Simulation summary

Formula, Symmetry, Case, Theory, Typical distance from Pt to the nearest Pt [Å], Typical distance from Pt to the nearest Cu [Å], Typical distance from Cu to the nearest Cu [Å]
Cu, Fm-3m, "randomly distributed Pt_Cu substitutional defects, 2.9 for every 100 atomic sites of the perfect crystal", GGA-PBEsol, 3.98, 2.54, 2.50